| Compound | Space group | Case | Theory | Remark | Result |
|---|---|---|---|---|---|
| Dy2Rh3Si | R-3m | - | r2SCAN | - | calculated density 10.75 g cm⁻³; energy relative to competing phases 7 meV/atom; Fermi-level density of states 0.48 per eV per atom |
| Rb5NdO4 | Pmmn | - | r2SCAN | - | formation energy -1.75 eV per atom |
| orthorhombic SnPt$_2$Sr$_2$ | Fdd2 | - | r2SCAN | - | calculated density 8.93 g cm⁻³; energy relative to competing phases 19 meV/atom; cohesive energy per atom 4.56 eV per atom; Fermi-level density of states 0.31 per eV per atom |
| orthorhombic Co$_3$Cs$_2$S$_4$ | Ibam | - | r2SCAN | - | shear modulus of elasticity 20 GPa; Young's modulus E 50 GPa |
| monoclinic Nb$_4$Bi$_4$PbCaO$_{18}$ | Cm | - | HSE06 | - | atomic volume 13.9 Å3/atom |
| tetragonal TlZn$_4$Tb$_5$ | P4/mmm | - | r2SCAN | 4f levels left out | theoretical band-gap energy 0.00 eV |
| Mn5Si3-type Zr$_5$Si$_3$ | - | (11-22) facet | r2SCAN | - | WF 3.64 eV |
| orthorhombic Pt$_3$SrO$_6$ | Cmmm | - | r2SCAN | - | shear modulus of elasticity 65 GPa; Young's modulus E 176 GPa |
| rhombohedral Bi$_2$Ge$_3$Te$_6$ | R3m | - | r2SCAN+rVV10 | - | total magnetic moment per atom 0.00 μB per atom |
| trigonal GaBiTeO$_6$ | P312 | (0001) facet | r2SCAN | - | electron affinity (semilocal DFT) 2.46 eV; semilocal ionisation potential IP = E$_{vac}$ − E$_V$ 5.35 eV |
| TiV2C2 | Immm | - | PBEsol | - | shear modulus of elasticity 149 GPa; Young's modulus E 364 GPa |
| tetragonal TaCrO$_4$ | I4$_1$md | (100) facet | r2SCAN | - | surface energy per unit area 1.15 J/m2 |